Calculated properties

formula & symmetry & case & functional & remark & substitution energy E$_{sub}$ [eV] \\
\hline
Hf$_{3}$Rh$_{2}$In$_{3}$ & #189 & iridium at the rhodium position (IrRh), 1 of 6 replaced & AM05 & doubtful: it includes the strain energy of another functional's geometry & -0.2 \\